According to r2SCAN+rVV10//rev-vdW-DF2, SiH3SiH2 adsorbed on a (211) rhodium surface already carrying 1.7 acetylacetonate groups per square nanometer (1.78 nm² cell, acac: acetylacetonate) (remark: the same calculation in rev-vdW-DF2 missed its lab check on clean surfaces; the slab's lower magnetic state isn't used) has a formation energy w.r.t. SiH4(g) + H2(g) of -1.89 eV. According to r2SCAN+rVV10//rev-vdW-DF2, BOC(CH3)(CHC(CH3)(O)) on Ir(100) (remark: the same calculation in rev-vdW-DF2 missed its lab check) has a formation energy ΔEf with respect to gaseous BH3, H2O, CH4 and H2 of 1.16 eV. According to DFT-HSE06, Al on Ga's site near the interface of Al2O3 on GaN(0001) (6.1 Å into the GaN from interface 1, the Ga face, (0001), of GaN against Al2O3, at a site bonded to 4 N, Fermi level at the VBM of GaN, against fcc Al and α-Ga) (remark: one site in one model; a hybrid's energy for a metal is a doubtful reference; not checked against measurements) has an E_f (q = 0) of -1.86 eV. According to rev-vdW-DF2, Mo((CH3)3CN)(N(CH3)2) adsorbed on Mo/Si-terminated tetragonal MoSi2(110) (remark: this method missed its lab check) has a formation energy taking Mo(s), CH4(g), NH3(g) and H2(g) as the reference states of 3.19 eV. At the DFT-r2SCAN level, interstitial H near the interface of Al2O3 on cation-terminated In0.5Ga0.5As(001) (4.3 Å into the In0.5Ga0.5As from interface 1, the upper cation-terminated (001) face of In0.5Ga0.5As against Al2O3, bonded to 1 As at charge +1, bonded to 1 Ga at charge -1, Fermi level at the VBM of In0.5Ga0.5As, against H2 molecules) (remark: one site in one model; its depth differs with its charge; not checked against measurements) shows an E_f (q = +1) of 0.82 eV. At the RPBE//rev-vdW-DF2 level, SiH2I adsorbed on Co/Si-terminated CoSi(100) precovered with 4.3 PF3 per nm² (1.17 nm² cell) (remark: the same calculation in rev-vdW-DF2 missed its lab check on clean surfaces) shows an E_form (ref. SiH4(g), HI(g), H2(g)) of -0.32 eV and a change in adsorbate binding energy from the clean surface (positive = weakened, negative = strengthened) of 1.46 eV. According to DFT-r2SCAN, a vacant O site near the interface of the Hf0.5Zr0.5O2/SiO2 stack on the (001) face of Si (0.9 Å into the amorphous SiO2 from interface 2, the first interface of SiO2 with Hf0.5Zr0.5O2, at a site bonded to 1 Si + 1 Zr, Fermi level at the VBM of Si, against O2 molecules) (remark: one site in one model; not checked against measurements) has an E_f (q = +1) of 6.34 eV and an E_f (q = 0) of 6.13 eV. At the rev-vdW-DF2 level, atomic Al adsorbed on Al/Rh-terminated RhAl(110) precovered with 5.9 Cl per nm² (in-plane cell area 1.01 nm²) (remark: this method missed its lab check on clean surfaces; an adsorbed state may be short-lived) shows a formation energy against Al(s) of -0.14 eV and a change in adsorbate binding energy from the clean surface (positive = weakened, negative = strengthened) of 0.46 eV. At the DFT-HSE06 level, interstitial H in amorphous In-Sn oxide (In:Sn = 5:1) (mean over 8 sites with 3 In around the hydroxyl's O, Fermi level at the conduction band minimum, against ½H2) (remark: a learned potential made the glass; not checked against measurements) shows an E_f (q = +1) of -1.42 eV. At the HISS level, a near-interface C_Si defect in SiO2/4H-SiC(1-100) (5.6 Å into the 4H-SiC from interface 2, at a site bonded to 4 C, Fermi level at the VBM of 4H-SiC, against graphite and Si) (remark: one site in one model; not checked against measurements) shows an E_f (q = 0) of 4.20 eV. At the DFT-HSE06 level, O interstitial near the amorphous HfO2/amorphous Al2O3 interface (1.8 Å into amorphous HfO2 from interface 1, bonded to 2 Al + 1 O at charge +2 and to 4 Al at charge -2, EF at the VBM of amorphous HfO2, vs O2 molecules) (remark: one site in one model; its depth differs with its charge; not checked against measurements) shows an E_f (q = +1) of 0.36 eV. At the optB88-vdW//rev-vdW-DF2 level, HCOO on Mo(110) in the presence of preadsorbed EtCp (2.3 ligands/nm²) (in-plane cell area 1.75 nm²) (remark: the same calculation in rev-vdW-DF2 missed its lab check on clean surfaces) shows an E_form (ref. H2O(g), CH4(g), H2(g)) of -0.21 eV. According to optB88-vdW//rev-vdW-DF2, SiH3SiHSiH3 adsorbed on the PF3-precovered Si-terminated Mo3Si(110) surface (3.7 PF3/nm²) (in-plane cell area 1.35 nm²) (remark: the same calculation in rev-vdW-DF2 missed its lab check on clean surfaces; the layer rearranges into a higher form than its reference, and a lower one may exist) has a formation energy w.r.t. SiH4(g) + H2(g) of -1.14 eV. According to DFT-r2SCAN, H_i in the interfacial region of GeO2 on Ge(001) (a-GeO2 at 0.3 Å from interface 1, q = +1 with 1 bonded O, q = -1 with 1 bonded Ge, Fermi level at EV(Ge), against gas-phase H2 molecules) (remark: one site in one model; not checked against measurements) has an E_f (q = +1) of 0.34 eV. At the DFT-HSE06 level, O interstitial near the interfaces of HfO2 on SiO2 on Si(110) (0.0 Å into the amorphous SiO2 from interface 1, the upper (110) face of Si against SiO2, bonded to 2 Si at charge +2, bonded to 2 Si at charge 0, Fermi level at the VBM of Si, against O2 molecules) (remark: one site in one model; not checked against measurements) shows an E_f (q = 0) of -4.05 eV. According to optB88-vdW//rev-vdW-DF2, SiCl adsorbed on Ru/Si-terminated CsCl-type RuSi(110) precovered with 14.4 Si per nm² (0.97 nm² cell) (remark: the same calculation in rev-vdW-DF2 missed its lab check on clean surfaces; the surface itself rearranges; an adsorbed state may be short-lived) has an E_form (ref. SiH4(g), HCl(g), H2(g)) of -1.31 eV and a change in adsorbate binding energy from the clean surface (positive = weakened, negative = strengthened) of 0.14 eV.